Compound	Space group	System	Method	Remark	Result	expt.
GaLaSe2	P2_1	-	DFT (PBEsol)	doubtful	⟨ε_∞⟩ 15.20; mean long-wavelength refractive index 3.898	-
NaKTeBr6	P312	-	DFT (LDA)	-	⟨ε_∞⟩ 3.583; mean long-wavelength refractive index 1.893; signed birefringence (n_ε − n_ω) -0.077	-
Ga2MgGeO6	R3	-	EV93	-	⟨ε_∞⟩ 3.784; mean long-wavelength refractive index 1.945; signed birefringence (n_ε − n_ω) -0.023	-
GaIn2NaF6	Fm-3m	-	DFT (PBEsol)	-	⟨ε_∞⟩ 3.460; mean long-wavelength refractive index 1.860; signed birefringence (n_ε − n_ω) 0.000	-
Cs4AuI2Cl	P2/m	-	DFT (PBEsol)	-	⟨ε_∞⟩ 3.049; mean long-wavelength refractive index 1.746	-
Zn3AsCl2I	Pm	-	DFT (PBEsol)	doubtful	⟨ε_∞⟩ 5.292; mean long-wavelength refractive index 2.300	-
BaS3	Aea2	-	DFT (r2SCAN)	-	⟨ε_∞⟩ 4.529; mean long-wavelength refractive index 2.128	-
BiZnCaH	P3m1	-	DFT (PBEsol)	doubtful	⟨ε_∞⟩ 15.61; mean long-wavelength refractive index 3.951	-
Sr2As2O2Se3	C2/m	-	r2SCAN+D3(BJ)	doubtful	⟨ε_∞⟩ 10.83; mean long-wavelength refractive index 3.290	-
Zn3Be2S4Se	I-4m2	+3.6% shear strain between [100] and [001]	r2SCAN+D3(BJ)-ATM	-	⟨ε_∞⟩ 5.380; mean long-wavelength refractive index 2.319	-
NaLi2GaI4	I4/mmm	-	HLE16	-	⟨ε_∞⟩ 3.728; mean long-wavelength refractive index 1.931; signed birefringence (n_ε − n_ω) -0.126	-
InTlBr3	R3	-	DFT (r2SCAN)	-	⟨ε_∞⟩ 4.580; mean long-wavelength refractive index 2.140	-
NaCdPO4	I-4	-	HLE16	-	⟨ε_∞⟩ 2.154; mean long-wavelength refractive index 1.468; signed birefringence (n_ε − n_ω) -0.004	-
K4ZnSb2	R-3m	-	r2SCAN+D3(BJ)	-	⟨ε_∞⟩ 4.689; mean long-wavelength refractive index 2.165	-
Ba2MgCl6	P-62m	-	DFT (LDA)	-	⟨ε_∞⟩ 3.595; mean long-wavelength refractive index 1.896; signed birefringence (n_ε − n_ω) -0.031	Ba2MgCl6 (phase not stated): refractive index = 1.718 (at 589 nm, least principal value)
BiHgRbF6	P312	-	DFT (PBEsol)	-	⟨ε_∞⟩ 2.494; mean long-wavelength refractive index 1.579; signed birefringence (n_ε − n_ω) -0.189	-
WTiNa2N4	I-4	-	DFT (PBEsol)	-	⟨ε_∞⟩ 6.424; mean long-wavelength refractive index 2.535; signed birefringence (n_ε − n_ω) 0.209	-
TiSrO3	P2_1/m	-3% uniaxial strain along [001]	HLE16	-	⟨ε_∞⟩ 3.249; mean long-wavelength refractive index 1.803	unstrained TiSrO3 (Pm-3m): refractive index = 2.49 (average index, visible); unstrained TiSrO3 (perovskite, Pm-3m): electronic permittivity = 5.2
Al6As5Sb	P-4m2	-	DFT (PBEsol)	doubtful	⟨ε_∞⟩ 10.15; orientation-averaged phonon thermal conductivity at 300 K 33.61 W/(m·K); κ_ph(300 K) perpendicular to the c axis 38.86 W/(m·K); lattice thermal conductivity in the c direction at 300 K 23.11 W/(m·K); Tr(κ_L)/3 at 300 K with zero isotopic mass variance 33.82 W/(m·K); mean long-wavelength refractive index 3.186	-
ZnNa2SiTe4	I-4	-	DFT (r2SCAN)	-	⟨ε_∞⟩ 5.859; mean long-wavelength refractive index 2.420	-
Ga4MgP4S	R3m	on the lattice of CdGa4P4S	DFT (PBEsol)	doubtful	⟨ε_∞⟩ 9.300; mean long-wavelength refractive index 3.050	-
CdZn3O2S2	C2	+1% biaxial strain in the (001) plane	DFT (PBEsol)	doubtful	⟨ε_∞⟩ 6.377; mean long-wavelength refractive index 2.525	-
Li3ClIBr	Cc	-	DFT (PBEsol)	-	⟨ε_∞⟩ 2.964; mean long-wavelength refractive index 1.722	-
WYN3	Cmcm	-	DFT (r2SCAN)	-	⟨ε_∞⟩ 7.410; mean long-wavelength refractive index 2.722	-